{"formula": "Ga4SbAs3", "sg": "P-43m", "xc": "GFN1-xTB (tight binding)", "average volume per atom [Å^3/atom]": 25.3}
{"formula": "trigonal TlGaSSe", "sg": "P3m1", "case": "sheet, 1-layer-thick film", "xc": "DFT-LDA", "cleavage energy [J m-2]": 0.19}